Computed values

At the rev-vdW-DF2 level, the reaction Ru(tmm)(CO)3* → Ru(CH2C(CH)CH2)(CO)3* + H* on Ru(10-15) precovered with 11.8 H per nm² (1.69 nm² cell, tmm: trimethylenemethane) (remark: this method missed its lab check on clean surfaces' barriers) shows a transition-state energy relative to the gas-phase reactant of -2.41 eV and a ΔEa,app (covered − clean), with gas-phase reference states of 1.66 eV.
According to r2SCAN ΔSCF, a Zn atom (neighbours O at 1.87, 2.00 and 2.31 Å; H at 1.54 Å; nearest metal Ga at 2.82 Å; 1.54 Å from the defect) at interstitial H (charge -1; as H on metal; nearest metals Zn at 1.5 Å, Zn at 2.0 Å, Zn at 2.7 Å, Zn at 2.8 Å and Zn at 3.0 Å) in a-GaZnO (Ga:Zn = 1:5) (remark: not checked against measurements; a learned potential made the glass; usually not the lowest form at this charge; without the cell's charged background, about 0.2 eV higher per unit of positive charge) has a Zn 2p core-level shift (CLS) from the mean Zn binding energy in the pristine film of 0.23 eV.
According to r²SCAN, Be diffusion via vacancies in TiAl3 [I4/mmm, #139] (Al sublattice, paired with V_Al, rich limits at the elemental references or the onset of spontaneous vacancy formation, other compounds not considered) (remark: this method missed its lab check; diffusion in real samples may be far faster) has an activation energy of diffusion with equilibrium vacancies, Ti-rich of 3.11 eV and an activation energy of diffusion with equilibrium vacancies, Al-rich of 3.69 eV.
According to r2SCAN+rVV10, the reaction O-WF5* + H2Se → O-WF4(SeH)* + HF (co-reactant's ligand exchange; following O-H* + WF6 → O-WF5* + HF; the grafted W is bonded to one O of the surface) on α-cristobalite SiO2(101) surface with 4.9 single silanol groups/nm² (simulation box cross-sectional area: 1.63 nm2) (remark: this method missed its lab check on barriers; a higher saddle may lie on the way) has an activation energy from the adsorbed state of 0.89 eV, a barrier height measured from the separated reactants of 0.48 eV, an E(TS) − E(adsorbed products) of 0.37 eV and an overall barrier Eb (biggest climb from any state to a downstream state, up to and including desorption) of 1.08 eV.
At the HSE06 level, a missing Zr atom (v(Zr)) in ZrSiO4 [I41/amd, #141] (net magnetization 2 μB (q = +2), 1 μB (q = +1)) shows an offset ΔQ of the potential energy curve minima for charge states +2 and +1 of 2.38 amu^½ Å and a maximum atomic displacement between charge states +2 and +1 of 0.18 Å.
According to DD-PBE0 on HSE06 geometries, the Sc-Cu pair (Sc(Hf)–Cu(i)) in baddeleyite-type HfO2 (charge +1, spin 1/2, about C1 symmetry, nucleus: Hf with 7 O at 2.05 to 2.22 Å and 1 Cu at 2.59 Å, 2.59 Å from the atom with the most spin) (remark: hardly checked against measurements for such a metal; the isotropic part lacks core polarization) has a ¹⁷⁷Hf Fermi contact hyperfine interaction of -5.06 MHz and a ¹⁷⁷Hf anisotropic hyperfine parameter b (A∥ = a + 2b) of -0.28 MHz.
According to r2SCAN+rVV10//rev-vdW-DF2, the surface reaction Hf(NH2)Br3_ads → Hf(NH)Br3_ads + H_ads on HfN(100), Hf/N termination (remark: this method puts whole depositions too far uphill) has an energy change of the surface reaction, each species adsorbed on its own of -0.50 eV.
According to PBEsol on r2SCAN geometries, Cr diffusing interstitially in HfB2 [P6/mmm, #191] (remark: not checked against measurements; may not be converged with the cell's size) has a dissolution energy of Cr at the rate-limiting saddle point (reference: bulk chromium) of 11.45 eV.
According to PBEsol, Ca diffusing interstitially in alpha-BeO (path: the lowest for long-range travel within one plane, charge +2) (remark: depends on the cell's size; not checked against measurements) has a diffusion barrier of 1.81 eV, a migration volume (positive if pressure raises the barrier) of 0.0 Å^3, a rate of change of the diffusion barrier with equibiaxial tensile strain in the (001) plane of 203 meV/%, a minimum strain derivative of the migration barrier over orientations, uniaxial stress along [100] (tensile strain positive) of 65 meV/% and a maximum strain derivative of the migration barrier over orientations, uniaxial stress along [100] (tensile strain positive) of 81 meV/%.
According to r2SCAN+rVV10, polar orthorhombic (Pca21) Hf0.5Zr0.5O2 with Ba on 3.12% of the cation sites and compensating vacancies on 1.56% of the O sites ((001) film at -3% biaxial strain, one quasi-random Zr16Hf15BaO63 cell, uniform polarization reversal with oxygen crossing the cation planes, through Pbcm) (remark: not checked against measurements) has a transition-state energy for polarization switching, relative to the initial polar state of 105.4 meV per formula unit, an energy difference between the reversed and initial states at fixed dopant positions of 0.6 meV per formula unit and a spontaneous polarisation along c, taken as half the switched charge of 61.2 μC/cm².
At the rev-vdW-DF2 level, an ordered monolayer of the carboxylic acid C12H24O3 (R-COOH → RCOO* + H*, R = 11-hydroxyundecyl, H* on a surface anion) on pristine anatase TiO2(101) (molecules packed at 5.17 per nm², 2 to a cell) shows a number of gauche dihedrals in the tail chains of 0 per cell, an average number of bonds formed with the substrate of 1 per molecule and a mean molecule–substrate oxygen–titanium bond distance of 1.92 Å.
At the r2SCAN+rVV10 with HSE06 band edges level, Li replacing Mo (Li(Mo)) in 2H-MoSe2 (optimal growth conditions for doping, Li at -2.13 eV and Mo at -2.27 eV on a chemical-potential scale where the pure elements are 0) (remark: the defect may not keep this charge in a larger cell; an unsure finite-size correction; not checked against measurements) shows a defect formation energy at the valence band maximum (q = -5) of 9.86 eV.